Computed values

1. ordered Cd₀.₅Hg₀.₅Te (No. 156), at 4 GPa: DFT-PBEsol cell parameter a 4.472 Å, lattice parameter c 7.347 Å, mass density 7.415 g/cm³, mean distance to the closest neighbouring atom 2.742 Å, shortest bond length from Hg to its first coordination sphere 2.748 Å, maximum first-shell bond length around mercury 2.751 Å
2. hcp hafnium metal, at 3 GPa: DFT-PBEsol cell parameter a 3.128 Å, lattice parameter c 4.958 Å, mass density 14.11 g/cm³, mean distance to the closest neighbouring atom 3.067 Å, shortest bond length from Hf to its first coordination sphere 3.067 Å, maximum first-shell bond length around hafnium 3.128 Å; vs experiment: Hf (P63/mmc) at ambient pressure: a = 3.195 Å, density = 13.28 g/cm³ (298 K, from structural data)